* aluminum solute at the Σ5 (210)[001] coincidence-site-lattice symmetric tilt boundary in bcc molybdenum, 1 solute atom per 0.89 nm²: RPBE (remark: only its sign in r2SCAN was checked against measurements) Rice-Wang change in the work of separation per solute atom (negative if embrittling) (solute at its most stable site on either fracture surface) -0.90 eV